First-principles data

At the SOGGA level, the (010) surface of monoclinic La6BiSe5 [C2/m, #12] (slab thickness = 19.5 Å) shows a calculated band gap of 0.00 eV.